Simulation summary

At the r2SCAN shifted to the HSE06 gap level, RbNaCeO3 (P21/m) shows a direct optical absorption onset E_onset at 1 μm⁻¹ of 4.37 eV, a theoretical optical absorption onset relative to Eg of 0.21 eV, a direct optical absorption onset E_onset at 10 μm⁻¹ of 4.63 eV, a direct absorption coefficient at 589 nm of 0.00 per μm and an ideal solar cell efficiency for a 0.5 μm thick absorber with direct absorption only of 0.0 %.

According to r²SCAN, Hf4NbAl3 (P4/mmm) has a colour parameter L* of 81, a redness (a*) of 1, a CIELAB b* of 1 and a C* of 1.

At the r²SCAN level, NaDy(SO4)2·H2O (P3121) shows a V/N of 11.4 A^3/atom.

At the r2SCAN+rVV10 level, Na3Tl3CaBr8 (R-3m) shows a heat of formation of -1.54 eV per atom.